Computed values

According to HSE12s, the (001) Ti3Ge surface in Cmcm, No. 63 (t_film = 9.1 Å) has a work function of 4.3 eV.
According to SG4, Cd substituting for Zn in K2NaZnF6 in I4/m (1 in 4) has a density of states within about 0.4 eV of the Fermi level of 0.609 states/eV per atom.